Computed values

| Crystal | Symmetry | System | Functional | Remark | Result |
|---|---|---|---|---|---|
| gas-phase dissociative ionization e⁻ + IrCp(py) → IrCp + pyridine⁺ + 2 e⁻ | - | py: pyridine | ωB97M-V//ωB97X-D3(BJ) | not checked against measurements | thermochemical threshold at 0 K 12.65 eV |
| gas-phase reaction SiCl3N(C(CH3)(NCH3))(CH3) → CH3NC(CH3)NCH2 + SiHCl3 | - | - | ωB97M-V//PBE0-D3(BJ) | not checked against measurements | ΔHr(T = 298 K) 213.5 kJ/mol |
| α-cristobalite SiO2(101) surface with 4.9 single silanol groups/nm² | - | reaction O-H* + NbF5 → O-NbF4* + HF (first ligand exchange), computational cell spanning 1.63 nm^2 | HSE06-D3(BJ)//r2SCAN+rVV10 | - | vacuum-aligned lowest empty level of the slab after reaction and purge of any gaseous product -3.82 eV |
| Ca3Ni7B2 | R-3m | r2SCAN structure | PBEsol + Boltzmann transport with a constant mean free path | the same calculation in r2SCAN missed its lab check; so anisotropic that a polycrystal's value can lie far from the mean | single-band carrier concentration at 295 K from the absolute value of the mean RH 0.784 ×10²² cm⁻³; μH(295 K) per nm of mean free path 2.26 cm2/V·s |
| splitting of chemisorbed CH3Br into adsorbed CH3 and a bromine adatom on Si-terminated MoSi2(112) with the tetragonal structure | - | - | optB88-vdW//rev-vdW-DF2 | the same calculation in rev-vdW-DF2 missed its lab check | activation energy from the adsorbed reactant 0.50 eV; apparent activation barrier, referenced to the gas-phase reactant 0.03 eV |
| the reaction Ti(C6H6)* → Ti* + C6H6* on Si-terminated TiSi(210) (axes b < c < a) | - | - | rev-vdW-DF2 | this method puts whole depositions too far uphill | reaction energy with each species adsorbed separately 1.74 eV |
| gas-phase dissociation InF3(NCMe) → InF2(NCMe) + F | - | NCMe: acetonitrile | PBE0-D3(BJ)//ωB97X-D3(BJ) | not checked against measurements | BDE at 0 K 4.62 eV |
| Ru(0001) (clean surface) | - | reaction RuO4 → RuO4* (between the inhibitors) at a full inhibitor layer of butylphosphonic acid (bound by BuPO3H2 → PC4H10O3* + ½ H2; 5.7 per nm²), less one molecule per cell,, supercell area 1.57 nm², p_gas = 10 Pa | transition-state theory on optB88-vdW//r2SCAN+rVV10 | not checked against measurements; from a constrained structure, not a true saddle; its electronic state is in doubt; other bonds change too; the adsorbed precursor is ionized, so this holds only at about one per cell; the reference layer relaxed to a lower form; the top may be a constrained point on the way into the layer; with estimated vibrations | log10 of the site-normalised net rate (s⁻¹) at 150 °C, parallel reactions not considered 4.3; log10 of the site-normalised net rate (s⁻¹) at 250 °C, parallel reactions not considered 4.3; log10 of the site-normalised net rate (s⁻¹) at 350 °C, parallel reactions not considered 4.2 |
| hydrogenated amorphous silicon carbide (SiC:H) with 42% H (modelled as Si40C44H60) | - | reaction Si-CH3 + HF → Si-F + CH4 of one molecule with one Si-CH3 bond, at one 1.88 Å bond picked as typical, with the attacked Si bonded to 4 C, and the leaving C to 3 H and 1 Si at angles of 106°, 108° and 120° to the bond | transition-state theory on r2SCAN+rVV10 | not checked against measurements; the glass is a bond-switching model; no tunnelling or back reaction | log10 of the pre-exponential factor in s⁻¹ at 25 °C, including the zero-point contribution 14.4; log10 of the first-order rate constant in s⁻¹ at 400 °C for a molecule adjacent to the bond -1.8; log10 of the reaction rate per bond in s⁻¹ at 400 °C, in equilibrium with the gas at 1 bar -6.1; log10 of the pre-exponential factor in s⁻¹ at 400 °C, including the zero-point contribution 13.6; log10 of the first-order rate constant in s⁻¹ at 900 °C for a molecule adjacent to the bond 4.5; log10 of the reaction rate per bond in s⁻¹ at 900 °C, in equilibrium with the gas at 1 bar -0.8 |
| monoclinic HfO2 | P21/c | Al on Hf's site next to F on O's site, charge +1, spin 1/2, on the O site with 3 Hf at a mean 2.08 Å, about C1 symmetry, nucleus: O with 3 Hf at 2.12 to 2.21 Å and 1 O at 2.40 Å, with the most spin | PBEsol on HSE06 geometries | a lower, rearranged state exists | ¹⁷O Fermi contact term -27.6 MHz; ¹⁷O axial hyperfine parameter b with A∥ = a + 2b -78.2 MHz; eQV_zz/h at the ¹⁷O nucleus -7.26 MHz; ∫(ρ↑ − ρ↓) dV over the atom's Voronoi cell 0.508 electrons |
| amorphous TiO2 surface with an OH density of 4.1 nm⁻² | - | MoCl5 adsorbed on a full inhibitor layer of (dimethylamino)trimethylsilane (bound by SiMe3(NMe2) + H* → SiC3H9* + C2H7N; 3.4 per nm²), less one molecule per cell,, 1.46 nm² periodic slab model | transition-state theory on rev-vdW-DF2//r2SCAN+rVV10 | not checked against measurements; one patch of a glass that a learned potential made; with estimated vibrations | lg(k_des/s⁻¹), molecular desorption, T = 250 °C 12.2 |
| single Ru adatom on the Co(0001) surface whose outermost layer is one-quarter In | - | - | transition-state theory on r2SCAN+rVV10 with RPBE's prefactor | not checked against measurements; the adatom is metastable, as it's lower once it enters or rearranges the surface; the added element's arrangement is assumed; the prefactor is assumed, and may be tenfold off | single-path rate of place exchange between adatom and surface atom at 25 °C 4.7e-15 s⁻¹; single-path rate of place exchange between adatom and surface atom at 100 °C 1.1e-09 s⁻¹; single-path rate of place exchange between adatom and surface atom at 250 °C 0.0015 s⁻¹; single-path rate of place exchange between adatom and surface atom at 400 °C 3.7 s⁻¹ |
| diamond cubic silicon | - | Cr_i-Al_Si pair, charge 0, spin 5/2, about C3v symmetry, nucleus: Si with 4 Si at 2.32 to 2.41 Å and 1 Cr at 2.50 Å, 2.5 Å from the atom with the most spin, mean of 3 alike | DD-PBE0 on HSE06 geometries | the isotropic part lacks core polarization | isotropic hyperfine interaction with the ²⁹Si nucleus 7.77 MHz; ²⁹Si anisotropic HFCC A_aniso (A∥ = A_iso + 2A_aniso) 0.81 MHz |
| cubic BAs | F-43m | interstitial Cu | HSE06 + a hydrogenic model with r2SCAN's band mass | a lower state may be missing; less sure for a partly filled d or f shell; this method missed its lab check | trap level Et − Ev (+/0) 1.78 eV; trap depth Ec − Et (+/0) 0.05 eV |
| O-vacancy defect near the interface of an amorphous Al2O3 film on amorphous InGa3Zn2O8 | - | 3.0 Å from interface 1 in a-Al2O3, coordinated by 3 Al | HSE06 | one site in one model; this method missed its lab check | a_iso (27Al, atom with the most spin, q = +1) 473.3 MHz |
| PH adsorbed on Ni-terminated δ-Ni2Si(100) (axes b < a < c) | - | - | rev-vdW-DF2 | this method missed its lab check | formation energy relative to PH3(g) and H2(g) -1.26 eV |